Simulation summary

With GGA-PBE, we obtain for orthorhombic Mn2FeGe (Ama2) (uniaxial [001] strain of -4.5%, laterally clamped) a mean density of states in a window of roughly ±0.2 eV centred on EF of 0.752 states/eV per atom, a DOS spin polarization near EF of 6.58 %, a largest local magnetic moment (spin contribution) of 1.674 Bohr magnetons and a uniaxial stress σ (positive in tension) of -17.98 GPa.
With rev-vdW-DF2, we obtain for monoclinic Sn4S2SeTe (Pm) ((001) biaxial strain, ε = -1.5%) an atomic volume of 27.0 Å³ per atom.
As measured, HfO2 (phase not stated) has a band gap of 6.0 eV (gate oxide). With BLYP, we obtain for cubic HfO2 (Fm-3m) a calculated Eg of 3.74 eV.
Calculations on Sn2PtS5Se (Cm) (+3% biaxial strain in the (100) plane, other dimensions held) with HSE06@PBE yield a calculated smallest valence-to-conduction band gap at the same k-point of 1.668 eV.
With PBE+D3, we obtain for SnSSe (P63mc) (-1.5% biaxial strain in the (0001) plane) (remark: without LO-TO splitting) a highest-frequency Γ mode without LO–TO splitting of 323 cm^-1.
Calculations on trigonal NaSbSeTe (P3m1) with GGA-PBEsol yield a hole eff. mass (directional harmonic avg.) of 0.083 m0.
With DFT-LDA, we obtain for Cs3Tl2Cl5 (P4/mmm) (remark: doubtful) a hole eff. mass (directional harmonic avg.) of 1.978 m0.
With DFT-LDA, we obtain for orthorhombic HfF2Br2 (Cmmm) a calculated Eg of 2.16 eV.